DFT results

| Formula | Space group | Theory | Formation energy per atom [eV atom⁻¹] |
|---|---|---|---|
| monoclinic Cu₂CrTe₃ | C2/m, No. 12 | DFT-r2SCAN | -0.23 |